Simulation summary

[DFT-LDA] KLiPt4Al8 (space group R-3m), compare: mixture: volume in LDA = 17.64 Å³ per atom, formation energy in LDA = -0.797 eV per atom